Computed values

Ir2IBr5 [P1] by r2SCAN+rVV10 -> hole effective mass (harmonic mean over directions) 1.802 m_0, mixing enthalpy with respect to C2/m IrI$_{3}$ and C2/m IrBr$_{3}$ 5.953 meV per atom
Au$_{2}$Cu [No. 189] by PBEsol -> V/N 15.2 Å³ per atom
TlCuHfSe$_{3}$ [No. 63], neutral thallium vacancy (VTl), 36-atom supercell, referenced to the pure elements by r2SCAN -> E$_{f}$ 1.03 eV
TiMoSe$_{4}$ [No. 8], 2D form, layer count 3 by LDA -> cleaving energy 0.32 J m-2
ordered Zr$_{0.75}$Ti$_{0.25}$N [No. 65], neutral native nitrogen interstitial (N$_\text{i}$), 32-atom simulation cell by HSE06 -> near-Fermi-level density of states (DOS, window half-width ≈ 0.4 eV) 0.279 states/eV per atom
TiNi$_{8}$ [No. 139] by PBEsol -> near-Fermi-level density of states (DOS, window half-width ≈ 0.2 eV) 1.204 states/eV per atom, spin polarisation of the electronic states near the Fermi level -45.06 %, VRH shear modulus G 98.46 GPa, aggregate Young's modulus Y (VRH) 257.5 GPa, elastic stiffness constant C$_{11}$ 382.4 GPa, elastic stiffness constant C$_{12}$ 101.2 GPa
InAl$_{3}$P$_{3}$As(010) surface [No. 8], t$_{film}$ = 9.9 Å by r2SCAN -> valence band maximum below the vacuum level 5.76 eV
Mg$_{2}$Ir$_{3}$Zn$_{6}$ [No. 12] by r2SCAN -> unit-cell edge length a 8.869 Å, lattice constant b 3.710 Å, cell parameter along the c axis 9.742 Å
BaGa$_{3}$, film, in (10$\bar{1}$1) orientation,, with a thickness of about 7 Å by SOGGA -> E$_{vac}$ − E$_{F}$ 3.41 eV
ordered Sn$_{0.25}$Ge$_{0.1875}$Si$_{0.5625}$ [No. 6], neutral germanium vacancy (VGe) (next to 2 Ge, 1 Si and 1 Sn), 32-atom supercell, referenced to the pure elements by HSE06 (remark: doubtful: it includes the strain energy of another functional's geometry) -> E$_{f}$ 2.28 eV
Zn$_{4}$Sn$_{4}$AsP$_{5}$Sb$_{2}$ [No. 1] by PBEsol -> V/N 24.6 Å³ per atom
SrRuSi$_{3}$ [No. 107] by HSE06 -> theoretical band gap 0.00 eV
gallium monoarsenide (GaAs) [No. 136], (100) face, t$_{film}$ = 17.3 Å by PBEsol+D3(BJ) -> valence band maximum below the vacuum level 5.07 eV [experimental value: GaAs (F-43m): ionisation energy 5.4 eV (single crystal, (100) face, 298 K, photoemission yield spectroscopy)]
MoIr$_{3}$ [No. 194] by r2SCAN -> near-Fermi-level density of states (DOS, window half-width ≈ 0.4 eV) 0.610 states/eV per atom
tin ditelluride (SnTe$_{2}$) [No. 137] by LDA (remark: doubtful: it relaxed to a cell whose proportions differ from the given one's by over 8%) -> compression modulus 34 GPa
Nb$_{5}$VW$_{4}$(101) surface [No. 123], t$_{film}$ = 12.5 Å by HSE06 -> E$_{vac}$ − E$_{F}$ 3.78 eV